DFT results

| formula | symmetry | system | method | remark | result |
|---|---|---|---|---|---|
| 4H-silicon carbide | - | phosphorus–vacancy defect pair (P_Si–V_C), C k site and Si k site, total magnetization 0 μB at defect charge +1 and 1 μB at 0, relaxed to a metastable local minimum at charge +1 | r2SCAN + one-dimensional multiphonon theory with HSE06 coupling | the carrier changes its orbital on the way; other routes probably dominate; such values missed their lab check badly, and real capture can be far faster | direct nonradiative multiphonon hole capture cross section at T = 300 K, initial charge state 0 7.4e-21 cm² |
| aluminum nitride | - | antimony incorporated on the nitrogen sublattice (Sb_N), total spin moment of 0 μB in the 0 charge state and 1 μB in the -1 charge state | HISS + one-dimensional multiphonon theory with HSE06 coupling | such values missed their lab check badly, and real capture can be far faster | electron trapping cross-section at 300 K, direct multiphonon mechanism, trap charge 0 before capture 9.4e-16 cm² |
| silicon | - | gold–bismuth defect pair (Au_Si–Bi_Si), total spin moment of 0 μB in the 0 charge state and 1 μB in the -1 charge state | r2SCAN + one-dimensional multiphonon theory with HSE06 coupling | the spin is unsure; other routes probably dominate; such values missed their lab check badly, and real capture can be far faster | electron trapping cross-section at 300 K, direct multiphonon mechanism, trap charge 0 before capture 2.8e-16 cm² |
| bixbyite In2O3 | Ia-3 | Mg on In's site next to a vacancy of In, on the In site with 6 O neighbours at a mean 2.18 Å and the In site with 6 O neighbours at a mean 2.19 Å, net spin 4 μB at charge +2 and 3 μB at charge +1 | DD-r2SCAN + one-dimensional multiphonon theory with HSE06 coupling | the same atoms are lower as another defect; the host also self-traps holes; the repulsion is overstated; such values missed their lab check badly, and real capture can be far faster | direct nonradiative multiphonon hole capture cross section at T = 300 K, initial charge state +1 3.2e-21 cm² |
| gallium(III) nitride | - | tin–hydrogen defect pair (Sn_Ga–H_i), spin-polarized, total moment 1 μB at charge state +1 and 0 μB at charge state 0, not the lowest-energy structure but a metastable one at charge state 0 | HSE06 + one-dimensional multiphonon theory | one charge is never the lowest (negative U); such values missed their lab check badly, and real capture can be far faster | direct nonradiative multiphonon hole capture cross section at T = 300 K, initial charge state 0 7.7e-21 cm²; direct nonradiative multiphonon hole capture cross section at T = 150 K, initial charge state 0 1.7e-21 cm²; direct nonradiative multiphonon hole capture cross section at T = 450 K, initial charge state 0 4.4e-20 cm²; C_p (300 K, direct multiphonon capture, defect charge q = 0 before capture) 7.7e-14 cm³/s; activation energy of the hole capture cross section near 300 K for charge state 0 0.09 eV |